Q: What does GGA-PBEsol give for ordered CsAuBr2.5I0.5 [Fmm2]?
A: The direction-averaged hole mass m_h (harmonic mean) is 0.200 m₀.

Task: estimate the PET-OMat-S (machine-learned potential) result for Cd4CuP3 [P-6m2] (pressure: 1 GPa).
Answer: mean atomic volume 21 A^3/atom

Task: estimate the SevenNet-0+D3(BJ) (machine-learned potential) result for Mg4Zr2SnSiN8 [P1].
Answer: lowest optical-branch frequency at the BZ center (negative for an imaginary mode) 119.1 cm-1

Q: What does PBE+U give for F9MnNi2Rb3 [P63/mmc]?
A: The maximum spin magnetic moment on a single atom is 4.650 μB.

Task: estimate the GGA-PBEsol result for ordered InGa0.5Al0.5O3 [R3] (+1.5% axial strain in the [11-20] direction).
Answer: mean atomic volume 11 A^3/atom

Q: What does GGA-PBE give for CdMgO6Zn4 [P3m1]?
A: The lattice parameter a is 3.335 Å, the c-axis lattice parameter is 16.28 Å, the D_calc is 5.233 g/cc and the mean nearest-neighbour distance is 2.012 Å.

Q: What does HSE06@PBE give for Zn2SSe [P-4m2] (+3% biaxial strain in the (001) plane)?
A: The calculated E_g is 2.3 eV.

Q: What does r²SCAN give for Al2O6TiY [R3]?
A: The formation enthalpy is -3.3 eV/atom.

Q: What does GGA-PBE give for B2 RuAl [Pm-3m]?
A: The average DOS within approximately ±0.2 eV of the Fermi level is 0.813 states/eV per atom, the average band velocity magnitude at E_F is 5.455 10⁵ m/s, the unscreened plasma energy averaged over polarisation directions is 7.699 eV and the direction-averaged ρλ is 5.615 10⁻¹⁶ Ω m².

Q: What does PBEsol+U give for O7PSc3 [R3m] (remark: doubtful)?
A: The CBM effective mass is 5.14 m₀.

Task: estimate the GGA-PBE result for CaCd2ZnO4 [Pm] (+3.6% shear strain between [010] and [001]).
Answer: calculated E_g (direct) 0.685 eV

Task: estimate the PET-OMAD-S (machine-learned potential) result for an ultrathin sheet of ordered GaSe0.5S0.5.
Answer: formation enthalpy -0.6 eV/atom